Ti6Ga2P (P-62m, #189), substitutional Hf impurity at the Ti site (12-fold site), 1-in-18 replacement by MS-B86bl (remark: doubtful: it includes the strain energy of another functional's geometry) -> substitution energy 0.4 eV
IrCu2O5 (C2/c, #15), substitutional Se impurity at the O site (2-fold site), 1-in-30 replacement by PBEsol -> substitution energy 3.0 eV
CdHg2S3 (Cc, #9), substitutional Se impurity at the S site (site 3 of 3), 1-in-18 replacement by PET-MAD-S 1.6 (machine-learned potential) -> substitution energy 0.0 eV
Ti9In3O2 (P-3m1, #164), substitutional Zr impurity at the Ti site (13-fold site), 1-in-18 replacement by mBEEF (remark: doubtful: it includes the strain energy of another functional's geometry) -> substitution energy 0.1 eV
In7GaP6Sb2 (Cm, #8), substitutional Hg impurity at the In site (site 4 of 5), 1-in-14 replacement by r2SCAN -> substitution energy 1.4 eV
FeAlGe (I4mm, #107), substitutional Sn impurity at the Ge site, 1-in-9 replacement by LDA (remark: doubtful: it includes the strain energy of another functional's geometry) -> substitution energy 1.1 eV
Hg5ZnS3Se3 (P3m1), I substituting for Se (site 1 of 3), 1 in 9 by HSE06 (remark: doubtful) -> substitution energy 0.4 eV
NaP2SbS6 (P21), Ge substituting for P (site 1 of 2), 1 in 8 by r2SCAN+D3(BJ)-ATM (remark: doubtful: it includes the strain energy of another functional's geometry) -> substitution energy 1.2 eV
La4PdAg3 (P4/mmm, #123), substitutional Au impurity at the Ag site (14-fold site), 1-in-12 replacement by LDA (remark: doubtful: it includes the strain energy of another functional's geometry) -> substitution energy -1.1 eV
Y6SbP2S3 (P-1, #2), substitutional C impurity at the S site (site 2 of 2), 1-in-9 replacement by HSE06 -> substitution energy 3.7 eV
HfNb2C2 (C2/m, #12), substitutional Na impurity at the Hf site, 1-in-7 replacement by r2SCAN -> substitution energy 4.4 eV
delafossite copper indium oxide, substitutional Ru impurity at the Cu site, 1-in-7 replacement by r2SCAN -> substitution energy 2.5 eV
Ag2HgSnSTe3 (Cm, #8), substitutional Ge impurity at the Sn site, 1-in-4 replacement by LDA (remark: doubtful: it includes the strain energy of another functional's geometry) -> substitution energy 0.3 eV
VMoMn4 (F-43m, #216), substitutional Co impurity at the Mn site, 1-in-16 replacement by HSE06 (remark: doubtful: it includes the strain energy of another functional's geometry) -> substitution energy -0.8 eV
Ta5W3 (P4/mmm), Sc substituting for Ta (site 3 of 3), 1 in 20 by HSE06 -> substitution energy 1.5 eV
wurtzite magnesium selenide, substitutional Bi impurity at the Mg site, 1-in-24 replacement by HSE06 -> substitution energy 3.9 eV
IrIn3 (P4_2/mnm, #136), substitutional Tl impurity at the In site (2-fold site), 1-in-24 replacement by r2SCAN -> substitution energy 0.6 eV
C49 TiSi2 (Cmcm), Pt substituting for Si (12-fold site), 1 in 20 by PBEsol -> substitution energy 0.1 eV
BaPdAgSb2 (Cmme), Bi substituting for Sb (4-fold site), 1 in 12 by PBEsol -> substitution energy 0.4 eV
Pd5BiSe2, substitutional In impurity at the Bi site in a sheet, 1-in-4 replacement by HSE06 (remark: doubtful) -> substitution energy -0.9 eV
LaCuS2 (P2_1/c, #14), substitutional Sb impurity at the S site (3-fold site), 1-in-16 replacement by r2SCAN -> substitution energy 2.8 eV
CaMg5Ga2 (Immm, #71), substitutional Cd impurity at the Ga site, 1-in-6 replacement by MS-B86bl (remark: doubtful: it includes the strain energy of another functional's geometry) -> substitution energy 0.2 eV
Mg2AgGa8 (Cmmm, #65), substitutional Sn impurity at the Ga site (site 3 of 3), 1-in-24 replacement by SOGGA (remark: doubtful: it includes the strain energy of another functional's geometry) -> substitution energy 0.1 eV
ScNi2Al3 (P6_3/mmc, #194), substitutional Cu impurity at the Ni site, 1-in-16 replacement by r2SCAN-L (remark: doubtful: it includes the strain energy of another functional's geometry) -> substitution energy 0.9 eV